| Compound | Case | Theory | Remark | Result |
|---|---|---|---|---|
| amorphous Ga-Zn-O with Ga:Zn = 1:2 | Zn atom (bonded to 4 O; 3.54 Å from the defect) at interstitial H (charge -1; as H on metal; nearest metals Zn at 1.6 Å, Zn at 1.8 Å, Ga at 3.2 Å, Ga at 3.4 Å and Zn at 3.5 Å) | HSE06 on r²SCAN geometries | such values missed their lab check; a learned potential made the glass; usually not the lowest form at this charge; includes a lasting rearrangement of the glass | ⁶⁷Zn quadrupolar coupling constant C_Q 21.6 MHz |
| amorphous In-Zn-O with In:Zn = 2:1 | Zn atom (bonded to 4 O at 1.87 to 2.19 Å), quenched structure 3, no defects | r²SCAN with semicore states | such values missed their lab check; a learned potential made the glass | ⁶⁷Zn quadrupolar coupling constant C_Q 35.9 MHz |
| amorphous In-Zn-O with In:Zn = 5:1 | Zn atom (bonded to 4 O at 1.93 to 2.08 Å), quenched structure 7, no defects | LAK on r²SCAN geometries | such values missed their lab check; a learned potential made the glass | ⁶⁷Zn quadrupolar coupling constant C_Q -20.4 MHz |
| amorphous phase of In-Ga-Zn-O with 1:3:6 cation stoichiometry | Zn atom (bonded to 4 O; 2.75 Å from the defect) at an O vacancy (charge +2; the missing O was bonded to 1 Ga and 3 Zn; nearest metals Ga at 2.0 Å, Zn at 2.1 Å, Zn at 2.7 Å, Zn at 2.8 Å and Ga at 3.4 Å) | HSE06 on r²SCAN geometries | such values missed their lab check; a learned potential made the glass | ⁶⁷Zn quadrupolar coupling constant C_Q 41.6 MHz |
| amorphous In-Zn-O with In:Zn = 1:1 | Zn atom (bonded to 4 O; 3.40 Å from the defect) at an O vacancy (charge +2; the missing O was bonded to 1 In and 2 Zn; nearest metals Zn at 2.0 Å, In at 2.1 Å, Zn at 2.4 Å, Zn at 3.4 Å and Zn at 3.4 Å) | r2SCAN meta-GGA | such values missed their lab check; a learned potential made the glass; includes a lasting rearrangement of the glass | ⁶⁷Zn quadrupolar coupling constant C_Q 23.2 MHz; asymmetry parameter of the nuclear quadrupole interaction 0.26 |
| amorphous Ga-Zn-O with Ga:Zn = 1:5 | Zn atom (bonded to 5 O; 3.96 Å from the defect) at interstitial H (charge -1; as H on metal; nearest metals Zn at 1.7 Å, Zn at 2.0 Å, Zn at 2.4 Å, Zn at 2.5 Å and Zn at 2.9 Å) | LAK on r²SCAN geometries | such values missed their lab check; a learned potential made the glass; usually not the lowest form at this charge | ⁶⁷Zn quadrupolar coupling constant C_Q -11.5 MHz |
| amorphous In-Zn oxide (In:Zn = 1:5) | Zn atom (bonded to 4 O; 3.71 Å from the defect) at an O vacancy with one H 2.3 Å away (charge -1; as H on metal; the missing O was bonded to 1 In and 4 Zn; the metals nearest to the vacant site are Zn at 1.5 Å, Zn at 1.7 Å, Zn at 2.0 Å, Zn at 2.4 Å and In at 2.4 Å) | LAK on r²SCAN geometries | such values missed their lab check; a learned potential made the glass; it may ionize in a larger cell; metals trap two of the electrons, and in HSE06 such forms are almost never as stable as charge +1 | ⁶⁷Zn quadrupolar coupling constant C_Q -27.5 MHz |
| amorphous In-Zn-O with In:Zn = 1:2 | Zn atom (with a share of the trapped electrons; neighbours O at 1.93 and 1.97 Å; nearest metal Zn at 2.47 Å; 1.83 Å from the defect) at an O vacancy (charge 0; the missing O was bonded to 5 Zn; nearest metals Zn at 1.7 Å, Zn at 1.8 Å, Zn at 2.0 Å, Zn at 2.1 Å and Zn at 2.5 Å) | LAK on r²SCAN geometries | such values missed their lab check; a learned potential made the glass; it may ionize in a larger cell | ⁶⁷Zn quadrupolar coupling constant C_Q 42.3 MHz; asymmetry parameter of the nuclear quadrupole interaction 0.53 |
| amorphous phase of In-Ga-Zn-O with 1:1:4 cation stoichiometry | Zn atom (bonded to 4 O at 1.88 to 2.04 Å), quenched structure 5, no defects | r²SCAN with semicore states | such values missed their lab check; a learned potential made the glass | ⁶⁷Zn quadrupolar coupling constant C_Q -26.9 MHz |
| amorphous In-Zn-O with In:Zn = 1:3 | Zn atom (bonded to 4 O at 1.95 to 2.01 Å), quenched structure 7, no defects | LAK on r²SCAN geometries | such values missed their lab check; a learned potential made the glass; the sign means little, as η is near 1 | ⁶⁷Zn quadrupolar coupling constant C_Q -12.3 MHz |
| amorphous phase of In-Ga-Zn-O with 2:3:1 cation stoichiometry | Zn atom (bonded to 6 O; to 5 O without the defect; 2.17 Å from the defect) at interstitial H (charge -1; as a hydroxyl; nearest metals Zn at 2.2 Å, In at 2.4 Å, In at 2.6 Å, In at 2.8 Å and Ga at 3.3 Å) | LAK on r²SCAN geometries | such values missed their lab check; a learned potential made the glass; metals trap two of the electrons, and in HSE06 such forms are almost never as stable as charge +1 | ⁶⁷Zn quadrupolar coupling constant C_Q 3.9 MHz |
| amorphous Ga-Zn-O with Ga:Zn = 5:1 | Zn atom (bonded to 4 O; to 3 O without the defect; 2.54 Å from the defect) at interstitial H (charge -1; as a hydroxyl; nearest metals Ga at 2.4 Å, Zn at 2.5 Å, Zn at 2.5 Å, Ga at 2.6 Å and Ga at 2.7 Å) | HSE06 on r²SCAN geometries | such values missed their lab check; a learned potential made the glass; metals trap two of the electrons; includes a lasting rearrangement of the glass | ⁶⁷Zn quadrupolar coupling constant C_Q 30.2 MHz |
| amorphous Ga-Zn-O with Ga:Zn = 2:1 | Zn atom (bonded to 3 O and 2 H; to 4 O without the defect; 1.73 Å from the defect) at an O vacancy holding two H (charge 0; as two H on metals; the missing O was bonded to 2 Ga and 1 Zn; nearest metals Ga at 1.7 Å, Zn at 1.8 Å, Ga at 2.1 Å, Ga at 3.0 Å and Ga at 3.3 Å) | HSE06 on r²SCAN geometries | such values missed their lab check; a learned potential made the glass | ⁶⁷Zn quadrupolar coupling constant C_Q 20.1 MHz |
| amorphous In-Ga-Zn oxide (In:Ga:Zn = 2:1:3) | Zn atom (bonded to 4 O; 3.24 Å from the defect) at interstitial H (charge -1; as a hydroxyl; nearest metals Ga at 2.3 Å, Zn at 2.6 Å, Ga at 2.6 Å, In at 2.8 Å and In at 2.8 Å) | HSE06 on r²SCAN geometries | such values missed their lab check; a learned potential made the glass; metals trap two of the electrons, and in HSE06 such forms are almost never as stable as charge +1; includes a lasting rearrangement of the glass; the sign means little, as η is near 1 | ⁶⁷Zn quadrupolar coupling constant C_Q 19.3 MHz |
| amorphous phase of In-Ga-Zn-O with 5:1:3 cation stoichiometry | Zn atom (bonded to 4 O; 3.96 Å from the defect) at an O vacancy (charge 0; the missing O was bonded to 4 In; nearest metals In at 1.8 Å, In at 1.9 Å, In at 1.9 Å, In at 3.6 Å and In at 3.7 Å) | r2SCAN meta-GGA | such values missed their lab check; a learned potential made the glass | ⁶⁷Zn quadrupolar coupling constant C_Q 18.4 MHz; asymmetry parameter of the nuclear quadrupole interaction 0.86 |
| amorphous phase of In-Ga-Zn-O with 2:1:2 cation stoichiometry | Zn atom (bonded to 5 O; 3.29 Å from the defect) at an O vacancy holding two H (charge +2; as one H on metal and a hydroxyl; the missing O was bonded to 3 In and 1 Zn; nearest metals Zn at 1.9 Å, In at 2.1 Å, In at 2.2 Å, Ga at 3.7 Å and In at 3.8 Å) | HSE06 on r²SCAN geometries | such values missed their lab check; a learned potential made the glass | ⁶⁷Zn quadrupolar coupling constant C_Q 12.2 MHz |